First-principles data

When PdAu6Ga [I4/mmm] is calculated with DFT (r2SCAN), the nearest neighbours (Au–Au) is 2.82 Å and the nearest neighbours (Pd–Ga) is 2.82 Å.

We ran DFT (r2SCAN) on tetragonal Ba2Ni4Ga3Ge [P-4m2] and found that its nearest neighbours (Ni–Ga) is 2.37 Å, its nearest neighbours (Ni–Ge) is 2.39 Å and its nearest neighbours (Ba–Ni) is 3.44 Å.

When orthorhombic Na2AgBi [Cmcm] is calculated with r²SCAN+rVV10, the nearest neighbours (Ag–Bi) is 2.79 Å and the nearest neighbours (Na–Bi) is 3.20 Å.

We ran r²SCAN+rVV10 on monoclinic CdS6I2 [C2/m] and found that its nearest neighbours (S–S) is 2.07 Å, its nearest neighbours (Cd–S) is 2.76 Å and its nearest neighbours (Cd–I) is 2.94 Å.

We ran DFT (r2SCAN) on LaNi4Si4 [I4/m] and found that its nearest neighbours (Ni–Si) is 2.27 Å and its nearest neighbours (La–Ni) is 2.95 Å.

When monoclinic Cr6(P3O10)(P2O7)2 [P21/m] is calculated with r²SCAN+U, the nearest neighbours (P–O) is 1.49 Å and the nearest neighbours (Cr–O) is 1.97 Å.

When hexagonal SrNiCu [P-6m2] is calculated with DFT (r2SCAN), the nearest neighbours (Ni–Cu) is 2.36 Å and the nearest neighbours (Sr–Ni) is 3.20 Å.

When Ti4InBi [Cmmm] is calculated with DFT (r2SCAN), the nearest neighbours (Ti–Ti) is 2.83 Å, the nearest neighbours (Ti–In) is 2.92 Å and the nearest neighbours (Ti–Bi) is 2.94 Å.

We ran r²SCAN+U+rVV10 on rhombohedral Hg3FeO2F6 [R-3m] and found that its nearest neighbours (Fe–F) is 1.93 Å and its nearest neighbours (Hg–O) is 2.10 Å.

We ran DFT (r2SCAN) on orthorhombic Y6Pt2In [Immm] and found that its nearest neighbours (Y–Pt) is 2.76 Å and its nearest neighbours (Y–In) is 3.14 Å.

We ran DFT (r2SCAN) on La4Au3Al [Pmm2] and found that its nearest neighbours (Au–Al) is 2.94 Å, its nearest neighbours (Au–Au) is 3.08 Å, its nearest neighbours (La–Au) is 3.17 Å and its nearest neighbours (La–Al) is 3.22 Å.

When triclinic C26H36N4O6 [P-1] is calculated with r²SCAN+rVV10, the nearest neighbours (H–N) is 1.02 Å, the nearest neighbours (H–O) is 1.03 Å, the nearest neighbours (C–H) is 1.08 Å, the nearest neighbours (C–O) is 1.22 Å, the nearest neighbours (C–N) is 1.33 Å and the nearest neighbours (C–C) is 1.39 Å.

When Y2ZnAl [P4/mmm] is calculated with DFT (r2SCAN), the nearest neighbours (Y–Zn) is 3.08 Å and the nearest neighbours (Y–Al) is 3.13 Å.

When Na3PaNp2Se6 [C2/m] is calculated with r²SCAN+rVV10, the nearest neighbours (Pa–Se) is 2.90 Å, the nearest neighbours (Np–Se) is 2.95 Å and the nearest neighbours (Na–Se) is 2.99 Å.

When monoclinic La4AuTe2Se [P2/m] is calculated with r²SCAN+rVV10, the nearest neighbours (La–Au) is 3.03 Å, the nearest neighbours (La–Se) is 3.07 Å and the nearest neighbours (La–Te) is 3.23 Å.

We ran DFT (r2SCAN) on orthorhombic Pd5AuIn2 [Pbam] and found that its nearest neighbours (Pd–In) is 2.78 Å and its nearest neighbours (Pd–Au) is 2.80 Å.

When rhombohedral Sr3YFeO6 [R-3c] is calculated with r²SCAN+U, the nearest neighbours (Fe–O) is 2.06 Å, the nearest neighbours (Y–O) is 2.27 Å and the nearest neighbours (Sr–O) is 2.53 Å.

When tetragonal Cu5ZnAl2 [P4/mmm] is calculated with DFT (r2SCAN), the nearest neighbours (Cu–Al) is 2.51 Å, the nearest neighbours (Cu–Cu) is 2.51 Å and the nearest neighbours (Cu–Zn) is 2.53 Å.

We ran DFT (r2SCAN) on monoclinic Sc3Au2Zn4 [C2/m] and found that its nearest neighbours (Zn–Zn) is 2.46 Å, its nearest neighbours (Au–Zn) is 2.57 Å, its nearest neighbours (Sc–Zn) is 2.95 Å and its nearest neighbours (Sc–Au) is 2.96 Å.

When triclinic C16H32Cl2Ga2N2O2 [P-1] is calculated with r²SCAN+rVV10, the nearest neighbours (N–H) is 1.02 Å, the nearest neighbours (H–C) is 1.08 Å, the nearest neighbours (C–O) is 1.29 Å, the nearest neighbours (N–C) is 1.32 Å, the nearest neighbours (Ga–C) is 1.95 Å and the nearest neighbours (Ga–Cl) is 2.29 Å.

When tetragonal La4AgZn3 [P4/mmm] is calculated with DFT (r2SCAN), the nearest neighbours (La–Zn) is 3.24 Å and the nearest neighbours (La–Ag) is 3.31 Å.

When orthorhombic Hf6TaIn5 [Cmmm] is calculated with DFT (r2SCAN), the nearest neighbours (Hf–In) is 2.99 Å and the nearest neighbours (Hf–Ta) is 3.00 Å.

We ran DFT (r2SCAN) on monoclinic Gd5Po2O10Cl3 [C2/m] and found that its nearest neighbours (Po–O) is 1.93 Å, its nearest neighbours (Gd–O) is 2.17 Å and its nearest neighbours (Gd–Cl) is 2.97 Å.

We ran DFT (r2SCAN) on NbNiRuZn [F-43m] and found that its nearest neighbours (Nb–Ni) is 2.62 Å, its nearest neighbours (Nb–Ru) is 2.62 Å and its nearest neighbours (Ni–Zn) is 2.62 Å.